When the (10-10) surface plane of VSn intermetallic (P6/mmm) (12.5 Å thick film) is calculated with DFT-HSE06, the computed bandgap energy is 0.0 eV.